Calculated properties

r2SCAN+U+rVV10 run on Cs3FeCl2F4 (#123) finished: maximum atomic magnetic moment μ_max = 4.01 Bohr magnetons, spontaneous magnetization = 0.00 T, magnetic energy difference ΔE = E_other − EFM (lowest-energy other order) = -102 meV per magnetic atom
DD-r2SCANH with spin-orbit coupling run on LiLuS2 (#166) finished: offset of the lowest direct gap above the band gap computed with DD-r²SCANH = 1.28 eV
DFT-r2SCAN run on KSbO3 (potassium metaantimonate) (#199) finished: formation energy from the elements = -1.66 eV atom⁻¹
DFT-HSE06 run on DyBi2O4Cl (#123) (remark: 4f levels left out) finished: calculated band gap Eg = 2.37 eV
DFT-r2SCAN run on Np2Pt3Si4 (#63) finished: net magnetization = 0.01 μB/atom
r2SCAN+U+rVV10 run on CuFeCl4 (#112) finished: average volume per atom = 23.5 Å³/atom
r2SCAN linear response, mean field run on Ba2TcO4 (#139) finished: mean-field T_N from linear-response exchange constants = 900 K
DFT-r2SCAN run on antiperovskite La3AlN finished: mass per unit volume = 5.73 g/cm^3, cohesive energy = 4.92 eV atom⁻¹, DOS at EF = 0.46 per eV per atom
DFT-PBE run on Ti2AsO (#194) finished: average volume per atom = 13.2 Å³/atom
DFT-PBE run on filled β-cristobalite-type CsTaN2 finished: average volume per atom = 22.4 Å³/atom
r2SCAN+U run on KAg2FeV2O8 (P-3) finished: net magnetization = 0.00 μB/atom
a test of r2SCAN's magnetic order (no splitting calculated) run on CsFePdF6 (#74) finished: HSE06-calculated average altermagnetic (AM) splitting of opposite-spin bands = 0.000 eV
rev-vdW-DF2 run on half-Heusler TaRuSb finished: formation energy from the elements = -0.32 eV atom⁻¹
DFT-r2SCAN run on TmCo3B2 (#191) (remark: 4f levels left out) finished: calculated band gap Eg = 0.00 eV
DFT-r2SCAN run on ScAlO3 perovskite (Pnma) finished: mass per unit volume = 4.29 g/cm^3, E_compound − E_competing phases = 14 meV atom⁻¹, cohesive energy = 6.80 eV atom⁻¹; vs measured: density = 4.28 g/cm³ (perovskite)
DFT-r2SCAN run on BaLa2ThO6 (#164) finished: average volume per atom = 16.9 Å³/atom